Simulation summary

We ran r²SCAN+rVV10 on lone chromium atom on a free-standing one-layer 1H-MoSe2 membrane with one missing Se atom in the top face (adsorbed from above) (remark: this method missed its lab check) and found that its height above the sheet's mid-plane is 2.02 Å.

We ran r²SCAN+rVV10 on Cs adatom on a free-standing 1T-PtSe2 monolayer containing a single top-layer Se vacancy (adsorption site on approach from below) (remark: this method missed its lab check) and found that its height above the sheet's mid-plane is -4.02 Å.

We ran r²SCAN+rVV10 on Ag adatom on a free-standing 1T-SnS2 monolayer containing a single top-layer S vacancy (adsorbed from above) (remark: this method missed its lab check) and found that its height above the sheet's mid-plane is 1.77 Å.

We ran r²SCAN+rVV10 on Nb adatom on a free-standing 1T-PtS2 monolayer containing a single top-layer S vacancy (at its most stable site) (remark: a lower state that displaces an atom of the sheet isn't counted) and found that its height above the sheet's mid-plane is 0.17 Å, its Bader charge of Nb is 1.83 e, its Hirshfeld moment of Nb is 0.16 μB, its net spin moment is 1 μB, its shortest Nb-Pt distance is 2.38 Å and its shortest Nb-S distance is 2.44 Å.

When single Rh atom on unsupported 1H-phase MoS2 monolayer with one substitutional O at an upper-face S site (adsorbed from above) is calculated with r²SCAN+rVV10 (remark: this method missed its lab check), the height above the sheet's mid-plane is 2.63 Å.

When one sodium atom on an unsupported hexagonal BN monolayer with a 21.8° tilt boundary of five- and seven-membered rings, with B-B bonds (adsorption site on approach from below) is calculated with r²SCAN+rVV10 (remark: this method missed its lab check), the height above the sheet's mid-plane is -3.63 Å.

We ran r²SCAN+rVV10 on one Li atom on free-standing monolayer 1T-TiS2 with one S vacancy in the upper face (at the transition state for passing through) and found that its height above the sheet's mid-plane is -0.42 Å, its Bader charge of Li is 0.83 e, its Hirshfeld moment of Li is 0.01 μB, its net spin moment is 3 μB, its shortest Li-S distance is 2.15 Å and its shortest Li-Ti distance is 2.48 Å.

When one Ti atom on free-standing monolayer 1H-WS2 with a vacancy of one W and three of its S neighbours (cut from the upper face) (at its deepest site) is calculated with r²SCAN+rVV10, the height above the sheet's mid-plane is -0.17 Å, the Bader charge of Ti is 1.47 e, the Hirshfeld moment of Ti is 0.42 μB, the net spin moment is 2 μB, the shortest Ti-S distance is 2.30 Å and the shortest Ti-W distance is 2.92 Å.